Computed values

crystal & symmetry & method & formation energy from the elements [eV per atom] \\
\hline
Tl$_{2}$Se$_{2}$S & Cmc2$_{1}$, No. 36 & r2SCAN+rVV10 & -0.24 \\
BiSbBr2 & C2/m & r2SCAN+D4 & -0.52 \\
TlAu$_{3}$K$_{2}$ & Pmma, No. 51 & DFT-LDA & -0.25 \\
MoVH$_{4}$ & P4/mmm, No. 123 & DFT (r2SCAN) & -0.12 \\